Calculations on an N atom (in a molecule with no bond to the surface; bonded to 2 C and Si; one of 2 alike) of intact adsorbed SiH(NMe2)3 on (101) face of alpha-cristobalite SiO2 carrying 4.9 hydroxyls per square nanometre as single silanols (0.61 nm⁻² coverage) with r²SCAN ΔSCF on r²SCAN+rVV10 geometries (remark: not checked against measurements) yield a shift in nitrogen 1s binding energy from that of nitrogen bonded to 2 C and Si in tris(dimethylamino)silane vapour of 0.03 eV, an initial-state contribution to the N 1s core-level shift relative to N bonded to 2 C and Si in gas-phase SiH(NMe2)3 of 0.59 eV and a final-state (screening) part of the N 1s shift (relative to N bonded to 2 C and Si in gaseous SiH(NMe2)3) of -0.56 eV.